At the r2SCAN+rVV10 level, a short-circuited IrO$_2$(100)/Hf$_{0.5}$Zr$_{0.5}$O$_2$(001)/IrO$_2$(100) capacitor with a polar Pca2_1 film and O-terminated electrodes (8 cation planes thick, ordered alloy, rutile IrO2 strained to fit the film, abrupt single-domain model, polarization counted from cubic fluorite, with 1/2 O added and 1/2 H added for each outermost cation at its top interface, polarized away from the top interface, planes counted from the interface that the polarization points away from) (remark: not checked against measurements) shows a N(E$_F$) in cation plane 1 of 0.036 per eV per cation, a N(E$_F$) in cation plane 2 of 0.0026 per eV per cation, a N(E$_F$) in cation plane 3 of 0.00022 per eV per cation, a N(E$_F$) in cation plane 4 of 2.1e-05 per eV per cation, a N(E$_F$) in cation plane 5 of 1.6e-05 per eV per cation and a N(E$_F$) in cation plane 6 of 0.00016 per eV per cation.